Computed values

crystal & symmetry & system & method & remark & result \\
\hline
Cd2HgS3 (cadmium mercury sulfide) & P3m1 & (0001) plane strained biaxially by +2% & DFT-LDA & - & strain energy 6.291 meV atom⁻¹; ⟨σ_∥⟩ (tension positive) 2.028 GPa \\
scheelite-type thorium orthogermanate & - & (001) plane strained biaxially by +1.5% & GGA-PBEsol & - & strain energy 5.315 meV atom⁻¹; ⟨σ_∥⟩ (tension positive) 4.447 GPa \\
Bi2RuFeO6 (bismuth ruthenium iron oxide) & R3 & [0001] axis strained uniaxially by -0.8% & CHGNet 0.3.0 (machine-learned potential) & - & strain energy 0.161 meV atom⁻¹; stress along the uniaxial loading direction (positive for tension) -0.502 GPa \\
CuPt-ordered InGaSb2 & R3m & [11-20] axis strained uniaxially by +1% & AM05 & doubtful: it includes the strain energy of another functional's geometry & strain energy 0.196 meV atom⁻¹ \\
intermetallic Hf2IrAgSn2 & R3m & [1-100] axis strained uniaxially by +1.6% & PET-OMat-S+D3(BJ) (machine-learned potential) & - & strain energy 2.380 meV atom⁻¹; stress along the uniaxial loading direction (positive for tension) 2.234 GPa \\
alpha-gallia & - & (11-20) plane strained biaxially by -1% & GFN1-xTB (tight binding) & - & strain energy 1.407 meV atom⁻¹; ⟨σ_∥⟩ (tension positive) -2.239 GPa \\
Ta2NbCN2 & Pm & (100) plane strained biaxially by +1.5% & PET-OMat-S (machine-learned potential) & - & strain energy 9.862 meV atom⁻¹; ⟨σ_∥⟩ (tension positive) 8.364 GPa \\
intermetallic Pb11Bi & Pmm2 & [001] axis strained uniaxially by +0.8% & GGA-PBEsol & doubtful: the k-mesh, or the interpolation on it, may be too coarse & strain energy 0.399 meV atom⁻¹; stress along the uniaxial loading direction (positive for tension) 0.495 GPa \\
In2GaAl3N6 & Cm & +1.2% uniaxial strain along [100] & PET-MAD-S 1.6+D3(BJ) (machine-learned potential) & - & strain energy 1.391 meV atom⁻¹; stress along the uniaxial loading direction (positive for tension) 3.034 GPa \\
CaB2PtO6 & R-3 & (10-10) plane strained biaxially by +1% & SCAN & - & strain energy 1.439 meV atom⁻¹; ⟨σ_∥⟩ (tension positive) 2.213 GPa \\
GeBi2Te4 & - & two-dimensional crystal, in-plane strain: +6%, biaxial & DFT-LDA & - & strain energy 50.33 meV atom⁻¹; mean in-plane stress (σ_xx + σ_yy)/2 (negative in compression) 5.205 N/m \\
Cs2NaAlCl6 (cesium sodium aluminum chloride) & Fm-3m & (001) plane strained biaxially by -3% & SevenNet-l3i5 (machine-learned potential) & - & strain energy 6.334 meV atom⁻¹; ⟨σ_∥⟩ (tension positive) -1.264 GPa \\
MgZnAl4O8 (magnesium zinc aluminum oxide) & F-43m & (111) plane strained biaxially by -0.75% & CHGNet 0.3.0 (machine-learned potential) & - & strain energy 1.183 meV atom⁻¹; ⟨σ_∥⟩ (tension positive) -2.550 GPa \\
Al5PAs3Sb & Imm2 & (001) plane strained biaxially by +2.4% & GFN1-xTB (tight binding) & - & strain energy 5.774 meV atom⁻¹; ⟨σ_∥⟩ (tension positive) 1.661 GPa \\
CuPt-ordered Ga2PAs & R3m & [11-20] axis strained uniaxially by -2% & GGA-PBE & - & strain energy 3.506 meV atom⁻¹; stress along the uniaxial loading direction (positive for tension) -2.461 GPa \\
GeSi3O8 & P321 & -2% biaxial strain in the (0001) plane & MACE-MPA-0+D3(BJ) (machine-learned potential) & - & strain energy 2.995 meV atom⁻¹; ⟨σ_∥⟩ (tension positive) -1.542 GPa \\
4H-carborundum & - & (0001) plane strained biaxially by +1.5% & PET-OMat-S (machine-learned potential) & - & strain energy 8.218 meV atom⁻¹; ⟨σ_∥⟩ (tension positive) 8.097 GPa \\
In3GaN4 (indium gallium nitride) & Pm & (001) plane strained biaxially by -2% & r²SCAN & - & strain energy 9.534 meV atom⁻¹; ⟨σ_∥⟩ (tension positive) -5.152 GPa \\
MgZnGeO4 & I212121 & [010] axis strained uniaxially by -1.2% & rigid-ion Morse (force field) & - & strain energy 0.212 meV atom⁻¹; stress along the uniaxial loading direction (positive for tension) -0.473 GPa \\
Cu6ZnGe (copper zinc germanide) & P-6m2 & +2% axial strain along [0001] at fixed cross-section & PET-OMAD-S (machine-learned potential) & - & strain energy 3.217 meV atom⁻¹; stress along the uniaxial loading direction (positive for tension) 4.132 GPa \\
FeBiI (iron bismuth iodide) & Pmn21 & [001] axis strained uniaxially by -1.5% & PET-OMat-S (machine-learned potential) & - & strain energy 1.909 meV atom⁻¹; stress along the uniaxial loading direction (positive for tension) -1.486 GPa \\
MgZn3S4 & P3m1 & -3.6% uniaxial strain along [0001] & GGA-PBEsol & - & strain energy 8.863 meV atom⁻¹; stress along the uniaxial loading direction (positive for tension) -3.753 GPa \\
LuGaPAs & Pmm2 & (010) plane strained biaxially by -1.6% & GGA-PBEsol & - & strain energy 4.742 meV atom⁻¹; ⟨σ_∥⟩ (tension positive) -1.795 GPa \\
carbon & Fd-3m & (001) plane strained biaxially by +1% & GGA-PBEsol & - & strain energy 3.897 meV atom⁻¹; ⟨σ_∥⟩ (tension positive) 11.30 GPa \\